[MACE-MPA-0 (machine-learned potential)] AsSbSTe2, sheet: min. optical phonon freq. at Γ (imag. as negative) = -88.39 cm⁻¹
[PET-OMat-S (machine-learned potential)] wurtzite indium arsenide (P63mc, no. 186): min. optical phonon freq. at Γ (imag. as negative) = 40.60 cm⁻¹
[GGA-PBEsol] strontium niobium oxide (SrNbO3) (Pm-3m, no. 221): min. optical phonon freq. at Γ (imag. as negative) = 88.37 cm⁻¹
[PET-OMAD-S (machine-learned potential)] ordered In0.25Ga0.25Al0.5P (R3m, no. 160), -3% (0001) biaxial strain: min. optical phonon freq. at Γ (imag. as negative) = 47.57 cm⁻¹
[SCAN] cubic potassium bismuthide (Fm-3m, no. 225): min. optical phonon freq. at Γ (imag. as negative) = 56.73 cm⁻¹
[GGA-PBEsol] lonsdaleite (C) (P63/mmc), -1% biaxial strain in the (0001) plane (remark: doubtful): min. optical phonon freq. at Γ (imag. as negative) = 535.6 cm⁻¹
[PET-OMat-S (machine-learned potential)] Pt-Ir-Al compound PtIrAl (P3m1, no. 156): min. optical phonon freq. at Γ (imag. as negative) = 65.21 cm⁻¹
[PET-OMat-S (machine-learned potential)] titanium tantalum niobium oxide (TiTa2NbO8) (Imm2, no. 44): min. optical phonon freq. at Γ (imag. as negative) = 48.97 cm⁻¹